Simulation summary

Formula	Symmetry	System	Theory	Remark	Result
orthorhombic HfW2NbSi4	Pmm2, #25	-	PBEsol	-	atomic volume 15.4 Å^3/atom
triclinic BaBSe3	P1, #1	-	HSE06	-	calculated bandgap 2.09 eV
NiPtGeO6	Cm	-	GW (G₀W₀@HSE06)	-	calculated bandgap 2.77 eV
tetragonal Hf2GaSb3	P-4m2, #115	-	HSE06	-	formation energy -0.56 eV atom⁻¹
tetragonal ZrMo2CN2	I4mm, #107	-	PBEsol	-	formation energy -0.68 eV atom⁻¹
tetragonal Ru2Ni3Ag	P4/mmm, #123	-	HSE06	-	atomic volume 12.5 Å^3/atom
hexagonal MgScAu2	P6_3/mmc, #194	-	vdW-DF	doubtful: it includes the strain energy of another functional's geometry	formation energy -0.66 eV atom⁻¹
cubic MgMoRuIr	F-43m, #216	using the MgTaRuIr cell parameters	PBEsol+SOC	-	average DOS within approximately ±0.2 eV of the Fermi level 1.275 states/eV per atom; largest atomic spin magnetic moment 0.000 Bohr magnetons